Simulation summary

## the first transition state in the aqueous cleavage of the Ti-N bond of Ti(OOH)(OH)2-NHTi(OH)3 (a cluster model of titanium nitride in peroxide) by HCl, 3 further explicit waters, etchant at 1 mol/L, its parts already together, a path on which the metal first binds the new group; at this point: Ti-Cl forms
ωB97M-V/SMD//B3LYP-D4 results
Ti-N WBO (bond to leaving group): 0.61
Wiberg index of the developing Ti···Cl bond: 0.20